First-principles data

rhombohedral C60 polymer (C), (01-15) slab / r2SCAN+rVV10 / surface energy 0.1 J/m2; vs lab value: C (graphite, P63/mmc): mean surface energy 0.11 J/m² (powder)
cubic Rh$_2$P [Fm-3m], (111) slab / r2SCAN / E$_{vac}$ − E$_F$ 4.7 eV
AuCu3-type YIn3 [Pm-3m] / r2SCAN / net magnetic moment μ 0.0 μB/atom
hexagonal ThCu$_2$Al$_3$ [P6/mmm] / r2SCAN / bulk modulus 116 GPa